Calculated properties

Crystal & Case & Method & Remark & Result \\
\hline
amorphous mixed oxide of indium, gallium and zinc in the atomic proportions 10:1:1 & O atom (bonded to 3 In; 3.71 Å from the defect) at interstitial H (charge -1; as a hydroxyl; nearest metals In at 2.3 Å, Zn at 2.4 Å, In at 2.5 Å, In at 2.7 Å and In at 2.9 Å) & r2SCAN & such values missed their lab check; a learned potential made the glass; it may ionize in a larger cell; metals trap two of the electrons, and in HSE06 such forms are almost never as stable as charge +1; includes a lasting rearrangement of the glass & ¹⁷O quadrupole coupling constant (C_Q) 4.55 MHz; quadrupolar asymmetry parameter η_Q 0.68 \\
amorphous mixed oxide of indium, gallium and zinc in the atomic proportions 2:3:1 & O atom (bonded to 2 In and 1 Ga; to 3 In and 1 Ga without the defect; 2.64 Å from the defect) at an O vacancy (charge 0; the missing O was bonded to 3 In and 1 Ga; nearest metals In at 1.7 Å, In at 2.3 Å, Ga at 2.5 Å, Ga at 2.8 Å and In at 2.8 Å) & HSE06 on r²SCAN geometries & such values missed their lab check; a learned potential made the glass & ¹⁷O quadrupole coupling constant (C_Q) 4.29 MHz \\
amorphous ternary oxide containing indium and zinc in a mole ratio of 1 to 2 & O atom (bonded to 2 In and 1 Zn; 3.53 Å from the defect) at an O vacancy (charge +2; the missing O was bonded to 1 In and 3 Zn; nearest metals Zn at 2.1 Å, Zn at 2.3 Å, In at 2.6 Å, Zn at 2.9 Å and Zn at 2.9 Å) & r2SCAN & such values missed their lab check; a learned potential made the glass & ¹⁷O quadrupole coupling constant (C_Q) 4.92 MHz; quadrupolar asymmetry parameter η_Q 0.16 \\
amorphous In2O3 & O atom (bonded to 3 In; 2.81 Å from the defect) at two interstitial H from a split H2 (charge 0; as one H on metal and a hydroxyl; the metals nearest to either H are In at 1.9 Å, In at 2.1 Å, In at 2.6 Å, In at 2.6 Å and In at 3.1 Å) & r2SCAN & such values missed their lab check; a learned potential made the glass; includes a lasting rearrangement of the glass & ¹⁷O quadrupole coupling constant (C_Q) 2.70 MHz; quadrupolar asymmetry parameter η_Q 0.22 \\
amorphous mixed oxide of indium, gallium and zinc in the atomic proportions 4:1:1 & O atom (neighbours In at 2.03 Å (which has 5 O), In at 2.12 Å (5 O), In at 2.17 Å (5 O); 2.7 Å from the defect) at an O vacancy (charge 0; the missing O was bonded to 3 In; nearest metals In at 1.7 Å, In at 2.1 Å, In at 2.5 Å, In at 3.1 Å and In at 3.1 Å) & LAK on r²SCAN geometries & such values missed their lab check; a learned potential made the glass; it may ionize in a larger cell & ¹⁷O quadrupole coupling constant (C_Q) 4.69 MHz; quadrupolar asymmetry parameter η_Q 0.49 \\
amorphous ternary oxide containing indium and zinc in a mole ratio of 2 to 1 & O atom (bonded to 2 In and 2 Zn; 3.33 Å from the defect) at interstitial H (charge -1; as H on metal; nearest metals In at 1.9 Å, In at 2.0 Å, Zn at 2.5 Å, Zn at 2.8 Å and In at 3.0 Å) & LAK on r²SCAN geometries & such values missed their lab check; a learned potential made the glass; usually not the lowest form at this charge & ¹⁷O quadrupole coupling constant (C_Q) 2.51 MHz \\
amorphous Ga-Zn oxide (Ga:Zn = 1:1) & O atom (bonded to 1 Ga and 2 Zn; 2.74 Å from the defect) at an O vacancy holding one H (charge +1; as H on metal; the missing O was bonded to 2 Ga and 1 Zn; nearest metals Ga at 1.6 Å, Ga at 2.0 Å, Zn at 2.5 Å, Zn at 3.1 Å and Zn at 3.3 Å) & r2SCAN & such values missed their lab check; a learned potential made the glass & ¹⁷O quadrupole coupling constant (C_Q) 5.42 MHz; quadrupolar asymmetry parameter η_Q 0.16 \\
amorphous In-Ga-Zn oxide (In:Ga:Zn = 1:3:6) & O atom (bonded to 2 Ga and 1 Zn at 1.83 to 1.94 Å), defect-free, quenched sample 7 & r2SCAN & such values missed their lab check; a learned potential made the glass & ¹⁷O quadrupole coupling constant (C_Q) 5.67 MHz; quadrupolar asymmetry parameter η_Q 0.30 \\